Within HSE06 on r2SCAN geometries, 4H-SiC (P63mc) with O on 6.25% of the C sites (3.0×10²¹ cm⁻³) (periodic array of neutral dopants, site beside 4 Si (hexagonal), at the undoped r2SCAN lattice, site symmetry m, no spin-orbit coupling) (remark: not checked against measurements; the structure may be peculiar to so small a cell; another form is close in energy, and other methods may prefer it; one dopant per cell can't show mixed charge states) is found to have a number of free carriers each dopant contributes to the host bands of 0.00.
hydrolytic Si–N scission mediated by aqueous NH3 in a Si(NH2)2(OH)-NH2 cluster representing silicon nitride (3 additional explicit water molecules, 1 M etchant, direct pathway without adduct formation) was studied in r2SCAN-D4/SMD//B3LYP-D4 (remark: this method missed its lab check), where its Gibbs free energy of association of the separated reactants into the reactant complex at 25 °C equals 8.0 kJ/mol, its G(TS) − G(separated reactants) at 25 °C for forming Si-O, breaking Si-N and transferring H equals 48.5 kJ/mol and its product-complex free energy at 25 °C, referenced to the free reactants equals -48.6 kJ/mol.
Within r2SCAN, the bcc Mo(001) / 6.7 C atoms per nm² / bcc Mo(001) junction (listed from the bottom up, close-packed rows parallel) (remark: an idealized interface; a lower electronic state may exist) is found to have an electrons lost per unit area by the C (Bader analysis, negative if gained) of -10.6 e/nm².
Within r2SCAN ΔSCF on r2SCAN+rVV10 geometries, an O atom (bonded to C and Hf, and to Ru of the surface) of intact adsorbed Hf(MeCp)2Me(OMe) on adsorbate-free Ru (0001) facet (adsorbed at a surface density of 0.63 × 10¹⁴ per cm²) (remark: not checked against measurements; partly dissociated, with a bond stretched by over 18%; at best metastable, as a reacted form is lower) is found to have a core-level O 1s binding-energy shift (relative to O bonded to C and Hf in gaseous Hf(MeCp)2Me(OMe), after adding the adsorbate-free surface's work function) of 0.35 eV, an initial-state part of the O 1s shift (relative to O bonded to C and Hf in gaseous Hf(MeCp)2Me(OMe), after adding the adsorbate-free surface's work function) of 2.72 eV and a final-state (screening) part of the O 1s shift (relative to O bonded to C and Hf in gaseous Hf(MeCp)2Me(OMe), after adding the adsorbate-free surface's work function) of -2.37 eV.
Within PBEsol on HSE06 geometries, an interstitial hydrogen atom in ZrSiO4 (I4_1/amd) (charge 0, spin 1/2, about C1 symmetry, nucleus: Zr with 8 O at 2.16 to 2.34 Å and 1 H at 2.53 Å, with the most spin) (remark: hardly checked against measurements for such a metal; this charge is never the stable one; much of the isotropic part may be the PAW potential's error; the isotropic part is numerically unsure by about 3 MHz; the orbital term is left out, and may be large; the isotropic part lacks core polarization) is found to have a ⁹¹Zr isotropic hyperfine coupling constant of 93.6 MHz.
Sn on Ga's site next to Zn on Ga's site in beta-Ga2O3 (C2/m) (charge +1, spin 1/2, on the Ga site with 4 O at a mean 1.84 Å and the Ga site with 6 O at a mean 2.00 Å, about Cs symmetry, nucleus: Sn with 6 O at 2.01 to 2.10 Å, part of the defect, 3.73 Å from the atom with the most spin) was studied in HSE06 (remark: the isotropic part lacks core polarization), where its smallest-magnitude ¹¹⁹Sn A-tensor principal component equals 7.37 MHz, its principal ¹¹⁹Sn hyperfine coupling constant of intermediate magnitude equals 8.30 MHz and its largest-magnitude ¹¹⁹Sn A-tensor principal component equals 8.98 MHz.
Within r2SCAN, an In atom (bonded to 6 O; 3.75 Å from the defect) at an O vacancy holding one H (charge +1; as H on metal; the missing O was bonded to 1 In and 3 Zn; nearest metals Zn at 1.7 Å, Zn at 2.0 Å, Zn at 2.3 Å, In at 2.8 Å and In at 3.1 Å) in non-crystalline In-Zn oxide of metal composition In:Zn = 1:2 (remark: such values missed their lab check, which had only other elements; a learned potential made the glass; includes a lasting rearrangement of the glass) is found to have a C_Q(¹¹⁵In) of -127 MHz and a η_Q of 0.51.
thermal ALD MoSi2 from MoI4 + SiH3Cl (in that order) on Mo/Si-terminated tetragonal MoSi2(110) (doses: 10 Pa for 2 s then 100 Pa for 10 s, with 5 s purges) was studied in a mean-field microkinetic model on RPBE//rev-vdW-DF2 (worse than guessing on published processes) (remark: this model missed its lab check; growth from the precursor alone may be false; some by-products' volatility is assumed; self-limited growth), where its net Mo GPC at 300 °C equals 3.3 atoms/nm² and its net Si GPC at 300 °C equals 6.6 atoms/nm².
Within LAK on r2SCAN geometries, the metal with the most spin at an O vacancy (charge +1) in amorphous phase of In-Ga-Zn-O with 2:3:1 cation stoichiometry (remark: not checked against measurements; a learned potential made the glass; the isotropic part lacks core polarization; such forms are almost never the stable ones; some sites may ionize in a larger cell) is found to have a maximum ⁶⁹Ga A_iso over 18 sites where that is Ga of 2835 MHz and a 1σ scatter of the gallium-69 isotropic hyperfine interaction over 18 sites where that metal is Ga of 664 MHz.
A copper dopant on a silicon site in 3C-SiC (F-43m) (3C polytype, charge +1, spin 1, about C3v symmetry, nucleus: C with 3 Si at 1.87 to 1.89 Å and 1 Cu at 2.00 Å, 2.0 Å from the atom with the most spin, mean of 3 alike) was studied in r2SCAN on HSE06 geometries (remark: in a test radical the isotropic part was over 25% off the all-electron value), where its isotropic HFCC for ¹³C equals 32.2 MHz and its dipolar part of the ¹³C hyperfine interaction, (A∥ − A_iso)/2 equals 16.0 MHz.
Within DD-PBE0, F_O in a-InGaZnO4 (cooling rate 3 K/ps) (mean over sites, Fermi level at the conduction band minimum, against ½F2 and ½O2) (remark: a learned potential made the glass; not checked against measurements; some sites trap no further electrons) is found to have a formation energy of the defect in the +1 charge state of -0.37 eV.
An In atom (bonded to 6 O; to 5 O without the defect; 2.86 Å from the defect) at interstitial H (charge -1; as a hydroxyl; nearest metals Ga at 2.5 Å, In at 2.7 Å, In at 2.9 Å, In at 2.9 Å and In at 2.9 Å) in amorphous phase of In-Ga-Zn-O with 10:1:1 cation stoichiometry was studied in r2SCAN (remark: not checked against measurements; a learned potential made the glass; metals trap two of the electrons, and in HSE06 such forms are almost never as stable as charge +1; without the cell's charged background, about 0.2 eV higher per unit of positive charge; with the core hole its sign may differ), where its ΔE_B(In 1s, initial state) with respect to the pristine-film In average equals -0.16 eV and its change in the atom's initial-state In 1s binding energy on introducing the defect equals 0.00 eV.
GaSb (F-43m) with Ge on 1.56% of the Sb sites (2.7×10²⁰ cm⁻³) (periodic array of neutral dopants, at the undoped r2SCAN+rVV10 lattice, no spin-orbit coupling) was studied in TASK on r2SCAN geometries (remark: not checked against measurements), where its Fermi energy below the valence band edge for jellium doping of the pure host to the same hole density equals 0.175 eV.
the arsenic vacancy (V_As) close to the interface of indium-terminated InAs(001) with HfO2 (at 1.9 Å into InAs off interface 1, the cation-terminated InAs (001) upper face bordering HfO2, with bonds to 4 In) was studied in HSE06 (remark: one site in one model), where its total spin moment in charge state +1 equals 0.00 μB and its closest In–In distance across the vacancy at charge +1 equals 3.13 angstrom.
A C atom (bonded to H, 2 C and Hf; one of 10 alike) of intact adsorbed HfCp2Me2 on dehydrated amorphous SiO2 surface exposing strained silicon atoms and bearing 1.4 free OH groups per square nanometer (adsorbed at a surface density of 0.69 × 10¹⁴ per cm²) was studied in HSE06 ΔSCF on r2SCAN+rVV10 geometries (remark: its lab check passed, but had no case like this; one small patch, and a learned potential made the glass; the surface is metastable, as it has a lower form; partly dissociated, with a bond stretched by over 18%; at best metastable, as a reacted form is lower), where its C 1s binding energy (referenced to the vacuum level of the adsorbate-free surface, calibrated to one measured line) equals 291.56 eV.
Within r2SCAN-D4/SMD//B3LYP-D4, Si–H bond scission by HF(aq) in the Si(SiH3)3–H cluster model of Si (+1 explicit H2O, [etchant] = 1 M, direct attack, no adduct formed) (remark: this method missed its lab check) is found to have a Gibbs free energy of association of the separated reactants into the reactant complex at 25 °C of 24.1 kJ/mol, a Gibbs free energy of activation for Si–F bond formation, Si–H bond cleavage and 2 H transfers at 25 °C relative to the separated reactants of 139.0 kJ/mol and a product-complex free energy at 25 °C, referenced to the free reactants of -23.0 kJ/mol.